First-principles data

Crystal, Case, Functional, Remark, Result
gaseous CF3CH=CF2, "name: 1,1,3,3,3-pentafluoropropene", PBE0-D3(BJ)//ωB97X-D3(BJ), not checked against measurements, vertical electron detachment energy of the anion 1.73 eV
non-polar orthorhombic (Pbcn) HfO2 with Sc on 6.25% of the cation sites and F on 3.12% of the anion sites, "stress-free, one quasi-random Hf30Sc2O62F2 cell", DFT (LDA), not checked against measurements, energy relative to the polar orthorhombic Pca2_1 phase 129.8 meV per formula unit
gas-phase dissociative ionization e⁻ + Al(NEt2)2 → Al(NEt2) + NEt2⁺ (rearranged) + 2 e⁻, -, r2SCAN-D4//ωB97X-D3(BJ), not checked against measurements, thermochemical threshold at 0 K 7.28 eV
bare Si(100) in the p(2×2) buckled-dimer reconstruction, "surface Si atom (bonded to H and 3 Si; 0.3 Å below the adsorbate-free surface's top heavy atom) beside reacted H2Se (split into HSe (on Si) and H (on Si)), areal coverage of 0.85 per square nanometer", r2SCAN ΔSCF on r2SCAN+rVV10 geometries, "its lab check passed, but had no case like this; other products may be lower", "Si 2p3/2 XPS binding energy referred to the vacuum level of the surface before adsorption and calibrated to a single measured peak 104.60 eV; XPS chemical shift of Si 2p3/2 from the substrate component 0.36 eV; Si 2p3/2 CLS in the initial-state approximation, relative to the substrate peak 0.16 eV; Si 2p3/2 final-state shift vs. the substrate line 0.20 eV"